{"compound": "a single Cu adatom on monolayer 1T-HfSe2", "method": "r2SCAN+rVV10", "remark": "may depend on the cell and k-mesh", "d(ad–Se), shortest, most stable site [angstrom]": 2.30, "had at the global-minimum site (zero at the clean surface's outermost atom) [angstrom]": 0.31, "Bader charge in the most favourable adsorption site [e]": 0.28, "absolute value of the Hirshfeld-projected spin moment on the adatom, most stable site [μ_B]": 0.00}